DFT results

MACE-MPA-0+D3(BJ) (machine-learned potential) run on Hg₂MgO₆Zn₃ in P3m1, trigonal finished: formation energy = -1.33 eV/atom
DFT (LDA) run on AlBiCaO₄ in C2/m, monoclinic (remark: doubtful: it includes the strain energy of another functional's geometry) finished: formation energy = -2.52 eV/atom
DFT-PBEsol run on AgCu₃LuMg in R3m, rhombohedral finished: formation energy = -0.21 eV/atom
DFT (LDA) run on CsLiTe in P6̄m2, hexagonal finished: formation energy = -1.06 eV/atom
DFT-PBEsol run on Cs₂Li₂O₄Th in C2/m, monoclinic finished: formation energy = -2.33 eV/atom
rev-vdW-DF2 run on Lu₃Zr in Pm3̄m, cubic finished: formation energy = 0.05 eV/atom
DFT-HSE06 run on AsOSe in I4/mmm, tetragonal finished: formation energy = -0.21 eV/atom
DFT-r2SCAN run on As₃Ga₇P₂Sb₂ in R3m, rhombohedral finished: formation energy = -0.36 eV/atom
DFT-r2SCAN run on AgCl₆Na₂Rh in R3, rhombohedral finished: formation energy = -1.30 eV/atom
DFT-r2SCAN run on Li₂NaSb in Amm2, orthorhombic finished: formation energy = -0.60 eV/atom
PET-MAD-S 1.6 (machine-learned potential) run on Al₂Li₂SeTe₃ in C2, monoclinic finished: formation energy = -0.96 eV/atom
DFT-PBEsol run on Cu₄Si in Cmmm, orthorhombic finished: formation energy = 0.03 eV/atom